* orthorhombic LaRh$_{2}$Zn$_{5}$ [Immm], (010) facet, 7.5 Å thick film: HSE06 (remark: doubtful: it includes the strain energy of another functional's geometry) specific surface energy 1.02 J/m²
* CsCl-type FeSi, substitutional gallium impurity at the silicon site (Ga$_{\mathrm{Si}}$), 1-in-16 replacement: SG4 energy of substitution 0.76 eV
* monoclinic HfS$_{4}$W [P2$_{1}$], (100) facet, 11.3 Å thick film: r2SCAN (remark: doubtful: it includes the strain energy of another functional's geometry) specific surface energy 0.63 J/m²
* tetragonal Co$_{2}$Cr$_{2}$Ta$_{3}$V [I4mm]: PET-OMat-S (machine-learned potential) ΔH$_{f}$ -0.10 eV/atom
* orthorhombic Co$_{6}$NiTi$_{5}$ [Immm], (001) facet, 5.9 Å thick film: PBEsol specific surface energy 2.45 J/m²
* SrCuZn3 [Cmcm]: r2SCAN lattice parameter a 6.231 Å, unit cell dimension b 10.06 Å, length of lattice vector c 6.201 Å, density 5.934 g/cc, mean nearest-neighbour (NN) spacing 2.643 Å, shortest interatomic distance 2.483 Å
* monoclinic CoHf$_{2}$RuSi$_{4}$Zr$_{2}$ [Cm]: mBEEF DOS within ~0.4 eV of E$_{F}$ 0.534 states/eV per atom
* HfSnS2Se2 [P3m1], Sb substituting for Sn (next to 6 Se), 1 in 8: HSE06+D3(BJ) computed E$_{LUMO}$ − E$_{HOMO}$ 0.000 eV
* cubic Ca$_{3}$NZn [Pm-3m]: vdW-DF DOS within ~0.4 eV of E$_{F}$ 0.676 states/eV per atom
* monoclinic Cd$_{5}$PbS$_{6}$ [Pm], neutral vacant cadmium site (Va$_{\mathrm{Cd}}$) (site 3 of 5), supercell size: 24 atoms, reference: pure elements: LDA (remark: doubtful: it includes the strain energy of another functional's geometry) defect formation enthalpy ΔH$_{f}$ 3.11 eV
* hexagonal CuSb$_{2}$Zr$_{6}$ [P-62m], substitutional indium impurity at the antimony site (In$_{\mathrm{Sb}}$), 25% In substitution: r2SCAN DOS within ~0.4 eV of E$_{F}$ 0.877 states/eV per atom
* rhombohedral Ga$_{2}$Ru$_{3}$V$_{3}$ [R3m]: PET-OMAD-S (machine-learned potential) cell volume per atom 13.2 A^3/atom
* LaCuCoP2 [I-4m2], (100) surface, 7.9 Å film: BLYP work function Φ 3.31 eV
* monoclinic GeNi$_{5}$ [C2/m], (100) facet, 3.7 Å thick film: r2SCAN+rVV10 (remark: doubtful: it includes the strain energy of another functional's geometry) specific surface energy 2.63 J/m²
* BaCaBiBr [R-3m], (10-11) surface, 4.5 Å film: r2SCAN computed direct band gap 2.068 eV
* Zn2AlNO2 [Cmc21], Ga substituting for Zn, 1 in 12: HSE06 (remark: doubtful: it includes the strain energy of another functional's geometry) energy of substitution 0.99 eV